DFT results

transition-state theory on r2SCAN+rVV10 predicts that the etch step (*N)2(*NH)Si(NH2) + HF(g) + HF(g) → (*N)(*NH)SiF(NH2) + *NH + HF(g) (HF breaking the Si-N back bond (to *N), with a second HF as the proton's relay) on NH2/NH-terminated β-Si3N4(0001) (6.0 and 6.0 nm⁻², respectively) (1.50 nm² cell) (remark: this method missed its lab check on barriers; a higher saddle may lie on the way; the products lie above the transition state; the saddle covers only a later part of the step) has a log10 of the rate constant of crossing the barrier in s⁻¹ (from the adsorbed state, 25 °C) of -19.9, a log10 of the rate constant of crossing the barrier in s⁻¹ (from the adsorbed state, 250 °C) of -6.0 and a log10 of the rate constant of crossing the barrier in s⁻¹ (from the adsorbed state, 600 °C) of 1.4.
transition-state theory on HSE06-D3(BJ)//r2SCAN+rVV10 with a ωB97M-V cluster correction gives the reaction N-H* + SiH(NMe2)3 → N-SiH(NMe2)2* + HNMe2 (first ligand exchange) on α-cristobalite SiO2(101) with a surface NH2 density of 4.9 nm⁻² (1.63 nm² cell) (remark: r2SCAN+rVV10 missed its lab check on barriers; the surface is metastable, as it has a lower form) a log10 of the rate constant of crossing the barrier in s⁻¹ (from the adsorbed state, 100 °C) of -9.4, a log10 of the rate constant of crossing the barrier in s⁻¹ (from the adsorbed state, 200 °C) of -4.9, a log10 of the rate constant of crossing the barrier in s⁻¹ (from the adsorbed state, 300 °C) of -2.0 and a log10 of the rate constant of crossing the barrier in s⁻¹ (from the adsorbed state, 400 °C) of 0.1.